| Formula | Space group | Case | Theory | Result |
|---|---|---|---|---|
| C<sub>7</sub>H<sub>3</sub>F<sub>2</sub>N | P2<sub>1</sub>/m, #11 | pressure: 3 GPa | r2SCAN+D3(BJ) | longest N bond length in the first coordination shell 1.156 Å; ΔV/V -14.22 % |
| C<sub>2</sub>N<sub>2</sub>S<sub>2</sub>Se | Pnma, #62 | pressure: 1 GPa | r2SCAN+D3(BJ) | longest N bond length in the first coordination shell 1.163 Å; ΔV/V -6.165 % |
| C<sub>10</sub>H<sub>14</sub>MgN<sub>4</sub>O<sub>8</sub> | P-1, #2 | pressure: 2 GPa | HSE06+D3 | longest N bond length in the first coordination shell 1.325 Å; ΔV/V -8.241 % |
| GaAl3N2As2 | Cm | -1% biaxial strain in the (010) plane | r2SCAN meta-GGA | longest N bond length in the first coordination shell 2.036 Å; lattice strain perpendicular to the (010) planes 0.648 % |